Ir(acac)(CO)2 adsorbed on Ir(211) precovered with 6.6 CH3 per nm², 1.82 nm² cell, acac: acetylacetonate / optB88-vdW//rev-vdW-DF2 (remark: the same calculation in rev-vdW-DF2 missed its lab check on clean surfaces) / adsorption energy E_ads (negative = bound): -1.46 eV / ΔΔE_ads vs. clean surface (positive = weaker binding): 2.79 eV